DFT results

crystal & symmetry & theory & remark & formation energy [eV atom⁻¹] \\
\hline
orthorhombic SnV$_{3}$C$_{2}$Ge$_{2}$ & Pmm2 & r2SCAN & doubtful & 0.38 \\
monoclinic Cd$_{3}$SeTe$_{2}$ & C2/c & PET-OMat-S (machine-learned potential) & - & -0.35 \\
tetragonal Mg$_{2}$NbAg$_{3}$ & P4/mmm & r2SCAN & - & 0.01 \\
trigonal TlIrTe$_{2}$ & P$\bar{3}$m1 & RPA@r²SCAN & - & -0.29 \\
MoCuZn & P4mm & HSE06 & - & 0.17 \\
monoclinic Ca$_{4}$SnGeP$_{4}$ & Cm & PET-MAD-S 1.6 (machine-learned potential) & - & -0.93 \\
orthorhombic In$_{3}$GaSbAs$_{3}$ & Amm2 & AM05 & doubtful: it includes the strain energy of another functional's geometry & -0.19 \\
TaPtNi2 & I4/mmm & HSE06 & - & -0.50 \\
tetragonal ordered In$_{0.5}$Al$_{0.5}$Ag$_{3}$ & P4/mmm & r2SCAN & - & -0.03 \\
tetragonal BiSO & I4/mmm & SevenNet-0 (machine-learned potential) & - & -0.82 \\
orthorhombic WRh$_{2}$Cu & Pmmm & AM05 & - & -0.13 \\
monoclinic SiC$_{2}$O$_{4}$ & C2/c & rev-vdW-DF2 & doubtful: it includes the strain energy of another functional's geometry & -1.19 \\